Calculated properties

Crystal  Symmetry  Theory  Result
orthorhombic MgPH2Br  I2_12_12_1, orthorhombic  G0W0@r2SCAN, before the exciton  theoretical QP gap E_g (G₀W₀, no e–h interaction) 5.91 eV
trigonal K2RuF6  P-3m1, trigonal  r2SCAN+rVV10  ρ_calc 3.83 g/cm^3; formation energy with respect to competing phases -96 meV atom⁻¹; cohesive energy of the solid 4.17 eV atom⁻¹
HfMoSi  Pnma  r²SCAN  formation energy per atom -0.74 eV atom⁻¹
orthorhombic CoIBr  I2_12_12_1, orthorhombic  r2SCAN+U+rVV10  ρ_calc 4.49 g/cm^3; formation energy with respect to competing phases 31 meV atom⁻¹
orthorhombic LiBaN  Pnma, orthorhombic  r²SCAN  cell volume per atom 18.6 Å³/atom
tetragonal RbZn4P3  P4/mmm, tetragonal  HSE  theoretical minimum direct energy gap 0.99 eV
tetragonal VF2  I4_1/amd, tetragonal  r2SCAN+U  site magnetic moment (max.) 2.28 Bohr magnetons; μ_0M 0.00 T; FM stabilisation energy against the most favourable competing order -30 meV per magnetic atom
hexagonal LiBaBi  P-6m2, hexagonal  r²SCAN  cell volume per atom 33.8 Å³/atom